crystal & symmetry & case & functional & remark & result & experiment \\
\hline
ZnBeGe2N4 & I-4 & Ge vacancy, site 2d at 0 0.5 0.75 & r2SCAN with HSE06 band edges & further charges may be stable & transition level ε(0/+) measured from the VBM 1.78 eV; transition level ε(0/+) measured down from the CBM 2.05 eV; transition level ε(−/0) measured from the VBM 2.00 eV; transition level ε(−/0) measured down from the CBM 1.83 eV; transition level ε(2−/−) measured from the VBM 2.45 eV; transition level ε(2−/−) measured down from the CBM 1.38 eV & - \\
GaCdPS & R3m & point defect P(S) & DD-RSH-CAM & further charges may be stable & transition level ε(0/+) measured from the VBM 0.23 eV; transition level ε(0/+) measured down from the CBM 2.14 eV; transition level ε(−/0) measured from the VBM 0.69 eV; transition level ε(−/0) measured down from the CBM 1.68 eV & - \\
alpha-Bi2O5Se & Aem2 & point defect N(O), site 8d at 0.42 0.15 0.17 & hybrid DFT (HSE06) & - & transition level ε(0/+) measured from the VBM 0.76 eV; transition level ε(0/+) measured down from the CBM 3.30 eV; transition level ε(−/0) measured from the VBM 1.08 eV; transition level ε(−/0) measured down from the CBM 2.98 eV & - \\
La2Si2O7 & C2/m & point defect Al(Si) & r2SCAN with HSE06 band edges & - & transition level ε(0/+) measured from the VBM 0.22 eV; transition level ε(0/+) measured down from the CBM 6.00 eV; transition level ε(−/0) measured from the VBM 1.02 eV; transition level ε(−/0) measured down from the CBM 5.20 eV & - \\
Ru3Ti2As2 & R3m & point defect Se(As), site 3a at 0 0 0.74 & r2SCAN with HSE06 band edges & further charges may be stable & transition level ε(0/+) measured from the VBM 0.89 eV; transition level ε(0/+) measured down from the CBM 0.00 eV & - \\
beta-Mo2SmRbO8 & - & point defect H(i) & r2SCAN with HSE06 band edges & 4f levels left out & transition level ε(0/+) measured from the VBM 3.85 eV; transition level ε(0/+) measured down from the CBM 1.25 eV; transition level ε(−/0) measured from the VBM 4.56 eV; transition level ε(−/0) measured down from the CBM 0.55 eV & - \\
Mg2Al4Si5O18 & Cccm & Sm on Mg's site & r2SCAN with HSE06 band edges & 4f levels left out & transition level ε(0/+) measured from the VBM 5.56 eV; transition level ε(0/+) measured down from the CBM 1.16 eV & - \\
alumotantite (TaAlO4) & - & point defect Tm(Ta) & r2SCAN with HSE06 band edges & further charges may be stable; 4f levels left out & transition level ε(2−/−) measured from the VBM 1.44 eV; transition level ε(2−/−) measured down from the CBM 3.52 eV & - \\
InSiTe3 & P-31m & point defect Va(Si) & hybrid DFT (HSE06) & further charges may be stable & transition level ε(+/2+) measured from the VBM 0.74 eV; transition level ε(+/2+) measured down from the CBM 0.21 eV; transition level ε(2−/+) measured from the VBM 0.76 eV; transition level ε(2−/+) measured down from the CBM 0.19 eV & - \\
GaAs & - & point defect Fe(Ga) & r2SCAN with HSE06 band edges & - & transition level ε(−/0) measured from the VBM 0.65 eV; transition level ε(−/0) measured down from the CBM 0.70 eV & GaAs (F-43m): defect level above the valence band = 0.58 eV (for Fe, deep acceptor, slope of Hall curve, Hall effect vs temperature), defect level below the conduction band = 0.85 eV (for Fe, 218 K, acceptor, substitutional, DLOS) \\
SnNa2K3P3 & Cmce & point defect Na(Sn) & hybrid DFT (HSE06) & - & transition level ε(3−/2−) measured from the VBM 1.55 eV; transition level ε(3−/2−) measured down from the CBM 0.27 eV & - \\
C9H10N4S2 & P-1 & point defect Va(H), site 2i at 0.13 0.06 0.0 & hybrid DFT (HSE06) & - & transition level ε(0/+) measured from the VBM 0.27 eV; transition level ε(0/+) measured down from the CBM 3.94 eV; transition level ε(−/0) measured from the VBM 3.09 eV; transition level ε(−/0) measured down from the CBM 1.12 eV & - \\
Zr3HfO8 & I-42m & point defect Hf(Zr), site 4d at 0 0.5 0.25 & hybrid DFT (HSE06) & - & transition level ε(0/2+) measured from the VBM 1.36 eV; transition level ε(0/2+) measured down from the CBM 4.48 eV & - \\
Te3SeO8 & P-1 & N on O's site, site 2i at 0.24 0.97 0.43 & r2SCAN+rVV10 with HSE06 band edges & - & transition level ε(2+/3+) measured from the VBM 1.01 eV; transition level ε(2+/3+) measured down from the CBM 2.95 eV & - \\
AgYTe2 & P-421m & point defect Sr(Ag) & r2SCAN+rVV10 with HSE06 band edges & - & transition level ε(0/+) measured from the VBM 1.43 eV; transition level ε(0/+) measured down from the CBM 0.02 eV & - \\
Ta6O19Te2 & P63/m & point defect Va(Te) & r2SCAN+rVV10 with HSE06 band edges & - & transition level ε(0/2+) measured from the VBM 1.64 eV; transition level ε(0/2+) measured down from the CBM 2.70 eV; transition level ε(2−/0) measured from the VBM 1.73 eV; transition level ε(2−/0) measured down from the CBM 2.60 eV; transition level ε(4−/2−) measured from the VBM 2.09 eV; transition level ε(4−/2−) measured down from the CBM 2.25 eV & - \\
HfAg2F6 & P-62m & point defect S(F), site 3g at 0.66 0 0.5 & DD-RSH-CAM & further charges may be stable & transition level ε(0/+) measured from the VBM 2.70 eV; transition level ε(0/+) measured down from the CBM 4.55 eV; transition level ε(−/0) measured from the VBM 3.99 eV; transition level ε(−/0) measured down from the CBM 3.27 eV & - \\
GaZn3AgS5 & P1 & point defect F(S), site 1a at 0.1 0.13 0.4 & r2SCAN with HSE06 band edges & - & transition level ε(−/+) measured from the VBM 1.95 eV; transition level ε(−/+) measured down from the CBM 0.90 eV & - \\
Bi3AcS6 & P21/m & point defect Mg(Ac) & r2SCAN+rVV10 with HSE06 band edges & - & transition level ε(−/+) measured from the VBM 0.74 eV; transition level ε(−/+) measured down from the CBM 1.30 eV & - \\
β-Ga2O3 & C2/m & Be(Ga)–Ti(Ga) center & DFT (r2SCAN) & - & transition level ε(0/+) measured from the VBM -0.08 eV; transition level ε(−/0) measured from the VBM 3.53 eV & - \\
m-HfO2 & - & point defect Sr(Hf) & DFT (r2SCAN) & the host may rearrange around Sr_Hf(+2); the host may rearrange around Sr_Hf(+1) & transition level ε(+/2+) measured from the VBM -0.19 eV & - \\
Tl3SbS3 & R3m & interstitial H & DD-RSH-CAM & - & transition level ε(−/+) measured from the VBM 1.51 eV; transition level ε(−/+) measured down from the CBM 0.48 eV & - \\
HfBaN2 & P4/nmm & point defect Al(Hf) & r2SCAN with HSE06 band edges & - & transition level ε(−/0) measured from the VBM 0.71 eV; transition level ε(−/0) measured down from the CBM 1.57 eV & - \\
Tb2SiCl2 & P-3m1 & point defect Va(Si) & hybrid DFT (HSE06) & further charges may be stable; 4f levels left out & transition level ε(+/2+) measured from the VBM 0.15 eV; transition level ε(+/2+) measured down from the CBM 0.03 eV; transition level ε(0/+) measured from the VBM 0.19 eV; transition level ε(0/+) measured down from the CBM 0.00 eV & - \\
β-GaSe & P63/mmc & Cl on Se's site & r2SCAN+rVV10 with HSE06 band edges & - & transition level ε(−/+) measured from the VBM 1.18 eV; transition level ε(−/+) measured down from the CBM 0.70 eV & - \\
SnCaO3 & Pnma & point defect H(i) & hybrid DFT (HSE06) & - & transition level ε(0/+) measured from the VBM 4.16 eV; transition level ε(0/+) measured down from the CBM 0.02 eV & - \\
Hg3MgTe4 & P-43m & point defect H(i) & DD-RSH-CAM & - & transition level ε(0/+) measured from the VBM 1.01 eV; transition level ε(0/+) measured down from the CBM 0.00 eV & - \\
ScCuSrSe2S & Cmcm & point defect F(Se) & r2SCAN with HSE06 band edges & - & transition level ε(0/+) measured from the VBM 1.59 eV; transition level ε(0/+) measured down from the CBM 0.03 eV & - \\
ZnSnAsP & I212121 & Mn on Sn's site & hybrid DFT (HSE06) & - & transition level ε(2−/−) measured from the VBM 0.65 eV; transition level ε(2−/−) measured down from the CBM 0.49 eV & - \\
ordered Ge0.5Si0.5S2 & I-4, #82 & dysprosium substitutional on germanium & hybrid DFT (HSE06) & 4f levels left out & transition level ε(−/3+) measured from the VBM 0.99 eV; transition level ε(−/3+) measured down from the CBM 2.58 eV & - \\
BaSi(PO4)2 & C2/m & interstitial Si & r2SCAN with HSE06 band edges & - & transition level ε(2−/−) measured from the VBM 5.70 eV; transition level ε(2−/−) measured down from the CBM 1.70 eV & - \\
GaMg2PN4 & Pmn21 & point defect Va(N), site 4b at 0.22 0.81 0.09 & r2SCAN with HSE06 band edges & further charges may be stable & transition level ε(−/0) measured from the VBM 2.94 eV; transition level ε(−/0) measured down from the CBM 1.11 eV & - \\